Computed values

According to optB88-vdW//rev-vdW-DF2, the reaction AlH(EtCp)* → Al(EtCp)* + H* on Al-terminated Ni2Al3(10-11) (remark: this method puts whole depositions too far uphill) has a ΔE$_{rxn}$ (species adsorbed separately) of -0.22 eV.
At the HSE06-D3(BJ)//r2SCAN+rVV10 with a CCSD(T) cluster correction level, the etch step (*N)2(*NH)SiCl + HF(g) + H2O(g) → (*N)2SiClF···*NH2 + H2O(g) (HF adding across the Si-N back bond (to *NH), with H2O as the proton's relay) on β-Si3N4(0001) with 6.0 NH2 and 6.0 NH per nm² (1.50 nm² cell) (remark: not checked against measurements; other bonds change too) shows a ΣE(isolated products) − ΣE(isolated reactants) of -0.89 eV.
According to rev-vdW-DF2//r2SCAN+rVV10, the reaction C2H4(g) → C2H4* (addition to dangling bonds; one C atom bonds to each site) at two top atoms that face each other across a trough (bare Si and bare Si) on H/Si(110) surface, H-covered everywhere but the reaction site (surface cell area 1.25 nm²) (remark: not checked against measurements) has an overall reaction energy, from the separated reactants to the product of -2.89 eV.
According to r2SCAN+rVV10, the reaction O-Sn(iPr)(NMe2)2* + H2O → O-Sn(iPr)(NMe2)(OH)* + HNMe2 (co-reactant's ligand exchange; following O-H* + Sn(iPr)(NMe2)3 → O-Sn(iPr)(NMe2)2* + HNMe2; the grafted Sn is bonded to one O and two OH of the surface) on β-phase Ga$_2$O$_3$(010) surface after hydroxylation, with areal densities of 5.8 nm⁻² for terminal OH and 5.8 nm⁻² for bridging OH (surface cell area 1.37 nm²) (remark: not checked against measurements; other bonds change too; the reference surface relaxed to a lower form) has an energy change on going from the separated reactants to the separated products of 0.28 eV and a desorption energy of the gaseous product of 0.81 eV.
According to rev-vdW-DF2, the reaction Al(acac)Cl2* → Al(acac)Cl* + Cl* on Al/Cu-terminated θ-CuAl2(101) (acac: acetylacetonate) (remark: this method puts whole depositions too far uphill) has a ΔE$_{rxn}$ (species adsorbed separately) of -0.45 eV.
According to rev-vdW-DF2, the reaction Si3H8* → SiH3SiH2* + SiH3* on Ru/Si-terminated CsCl-type RuSi(110) precovered with 2.1 tmm per nm² (0.97 nm² cell, tmm: trimethylenemethane) (remark: not checked against measurements; an adsorbate has partly split; it may split as it lands; a bond is so stretched that an adsorbate may be little more than its pieces) has a ΔE$_{rxn}$ (species adsorbed separately) of -0.46 eV.
According to rev-vdW-DF2//r2SCAN+rVV10, the reaction O-H* + O-SiMe(OMe)2* → (O)2SiMe(OMe)* + MeOH (later ligand exchange; following O-H* + SiMe(OMe)3 → O-SiMe(OMe)2* + MeOH; the grafted Si is bonded to one O of the surface) on OH-terminated amorphous SiO$_2$ (4.1 OH nm⁻²) (1.45 nm² surface cell) (remark: not checked against measurements; one patch of a glass that a learned potential made) has a ΔE$_{rxn}$ (to separated products) of 0.66 eV, a reaction energy to the adsorbed products, before desorption of 0.33 eV and a desorption energy of the gas-phase product of 0.33 eV.
According to r2SCAN+rVV10//rev-vdW-DF2, the reaction AlH2I* → AlHI* + H* on Al/Cu-terminated η2-CuAl(001) (axes b < c < a) (remark: this method puts whole depositions too far uphill) has a ΔE$_{rxn}$ (species adsorbed separately) of 0.21 eV.
According to optB88-vdW//rev-vdW-DF2, the surface reaction MoO2(HBr)(NH)Br(ads) → MoO2(NH)Br(ads) + HBr(ads) on Mo/N-terminated β-Mo2N(001) (remark: this method puts whole depositions too far uphill; the program warned about an electronic state) has a ΔE$_{rxn}$ (species adsorbed separately) of -0.18 eV.
According to RPBE//r2SCAN+rVV10, the etch step (*Ge)(*GeH)2GeH + Br2(g) → (*Ge)(*GeH)GeHBr + *GeHBr (Br2 breaking the Ge-Ge chain bond) on H-Ge(110) surface with each top Ge atom singly terminated (1.36 nm² supercell) (remark: not checked against measurements) has an energy of the product state with respect to the non-interacting reactants of -0.09 eV and an energy of reaction from isolated reactants to product at the most favorable site sampled of -0.49 eV.
At the RPBE//r2SCAN+rVV10 level, the reaction NH2* + MeOH → OMe* + NH3 (surface group's replacement) on amorphous Si2N2O with 1.7 NH2, 3.4 OH and 3.4 NH per nm² (1.18 nm² surface cell) (remark: not checked against measurements; its edge-sharing tetrahedra may be unusually reactive; one patch of a glass that a learned potential made) shows a final-state energy with the by-product desorbed, referenced to the isolated reactants of -0.26 eV, a ΔE (separated reactants → adsorbed products, before desorption) of -0.16 eV and a desorption energy of the gas-phase product of -0.10 eV.
At the rev-vdW-DF2 level, the reaction AlH(CH3)2* → AlH(CH3)* + CH3* on Al-terminated RuAl(100) precovered with 1.9 tmm per nm² (1.07 nm² cell, tmm: trimethylenemethane) (remark: this method puts whole depositions too far uphill) shows a ΔE$_{rxn}$ (species adsorbed separately) of 0.40 eV.
At the HSE06-D3(BJ)//r2SCAN+rVV10 level, the etch step (*Ge)SiCl3 + *Ge-Cl → *Ge + *Ge + SiCl4(g) (SiCl4 leaving, with a neighbour's Cl; once the site has reacted with 2 Cl2) on Si0.5Ge0.5(100)-(2×1), with one Cl on each dimer atom (at the Si that starts bonded to Cl at 2.07, Cl at 2.07, Cl at 2.08, Cl at 2.68 and Ge at 2.55 Å, whose 2.55 Å bond breaks, 1.22 nm² cell) (remark: not checked against measurements; includes the strain of a crowded layer; may include the relief of strain in an etched pit; one random arrangement of the alloy) shows a reaction energy to the adsorbed products, before desorption of -1.68 eV.
According to PBE0-D3(BJ) on r2SCAN+rVV10 geometries, the reaction Si-O + CH3OH → Si-OCH3 + H-O of one molecule with one Si-O bond in non-crystalline silicon oxycarbide containing 9 atom % C but no H (simulation cell Si$_{42}$C$_{10}$O$_{64}$) (at one 1.68 Å bond selected for a low product energy, attacked Si coordinated by 3 O and 1 C, leaving O by 2 Si, Si–O–Si angle 125°) (remark: the same calculation in r2SCAN+rVV10 missed its lab check on reaction energies; the glass is a bond-switching model) has a ΔE$_r$ with respect to the isolated gas molecule and the empty glass host (exothermic if < 0) of -1.84 eV.
According to HSE06-D3(BJ)//r2SCAN+rVV10, the reaction C2H5* → H* + C2H4(g) (β-hydride elimination; the group's β H atom goes to a surface Sb atom that is three or more bonds from its site) at two bonded surface atoms (In-C2H5 and bare Sb) on otherwise clean InSb(110) (1.80 nm² cell) (remark: not checked against measurements; its electronic state is in doubt; the initial surface has a lower form) has an energy of reaction to the separated products of 1.55 eV, a best-site reaction energy, products separated of 1.19 eV and a reaction energy to the adsorbed products, before desorption of 1.31 eV.
According to optB88-vdW//rev-vdW-DF2, H loss from cyclic CH(CH$_2$CH$_3$)CH$_2$CH$_2$CH$_2$CH$_2$* to cyclic C(CH$_2$CH$_3$)CH$_2$CH$_2$CH$_2$CH$_2$* and adsorbed H on Al-terminated NiAl(100) (remark: not checked against measurements) has a ΔE$_{rxn}$ (species adsorbed separately) of -0.40 eV.
According to r2SCAN on r2SCAN+rVV10 geometries, the reaction In-O + HBr → In-Br + H-O of one molecule with one In-O bond in amorphous phase of InGaZnO$_4$ (at a representative 2.2 Å In–O bond, with the attacked In coordinated by 5 O, and the leaving O by 2 Zn and 2 In at 103°, 104° and 105° to that bond) (remark: the same calculation in r2SCAN+rVV10 missed its lab check on reaction energies; a learned potential made the glass; other bonds change too; the search is unsure in glasses with a metal; the molecule falls apart with no barrier) has a ΔE$_r$ with respect to the isolated gas molecule and the empty glass host (exothermic if < 0) of 1.78 eV.
According to HSE06-D3(BJ)//r2SCAN+rVV10, the ligand transfer F* + Hacac → acac* + HF, which hands acac to a top Al atom (originally bonded to 5 F) on α-AlF$_3$(11$\bar{2}$0) (surface unit cell of 1.39 nm²) (remark: not checked against measurements; the product has a lower form) has an energy change of reaction, separated reactants to products after desorption of -0.90 eV and a product desorption energy of 1.41 eV.
At the r2SCAN+rVV10//rev-vdW-DF2 level, the reaction Hf(CH3)2Cp2* → Hf(cyclo[CCHCHCHCH])(CH3)2(Cp)* + H* on Si-terminated HfSi(210) (axes b < c < a) (remark: this method puts whole depositions too far uphill; an adsorbate's ring lies on the surface, and has nearly left its metal) shows a ΔE$_{rxn}$ (species adsorbed separately) of -0.47 eV.
At the r2SCAN on r2SCAN+rVV10 geometries level, the reaction Si-O + H2S → Si-SH + H-O of one molecule with one Si-O bond in amorphous phase of HfSiO$_4$ (scission of a representative 1.62 Å bond, with 4 O around the attacked silicon and 2 Si subtending 138° at the leaving oxygen) (remark: the same calculation in r2SCAN+rVV10 missed its lab check on reaction energies; a learned potential made the glass; other bonds change too; the search is unsure in glasses with a metal) shows a ΔE$_r$ with respect to the isolated gas molecule and the empty glass host (exothermic if < 0) of 1.28 eV.
At the RPBE//rev-vdW-DF2 level, the reaction ZrCp2Cl2* → ZrCpCl2* + (Cp)* on Si-terminated ZrSi2(021) (axes c < a < b) (remark: this method puts whole depositions too far uphill) shows a ΔE$_{rxn}$ (species adsorbed separately) of -0.73 eV.
At the rev-vdW-DF2//r2SCAN+rVV10 level, the etch step (*C)3Si• + ClF3(g) → (*C)3SiF + ClF2(g) (the dangling bond taking F from ClF3) on 4H-SiC(0001) surface with each topmost Si atom terminated by one H atom (0.98 nm² supercell) (remark: not checked against measurements; a state is metallic, and so sensitive to the k-mesh; on the hexagonally stacked one of this polytype's two terraces) shows an energy of the adsorbed products relative to the separated reactants of -4.75 eV.
According to RPBE//r2SCAN+rVV10, the etch step *OH + *OH → *O + H2O(g) (H2O forming from OH and a neighbouring OH; once the site has reacted with 2 HF) on bare rutile SnO2(110) (1.29 nm² cell) (remark: not checked against measurements; sensitive to the slab's thickness; the initial surface may have a lower form) has a ΔE$_r$ (final state: separated products) of 2.61 eV and a reaction energy to the adsorbed products, before desorption of 1.28 eV.
At the RPBE//rev-vdW-DF2 level, the reaction H2O* + O* → 2 OH* on Mo(110) precovered with 8.0 O per nm² (1.12 nm² cell) (remark: not checked against measurements) shows a ΔE$_{rxn}$ (species adsorbed separately) of -0.05 eV.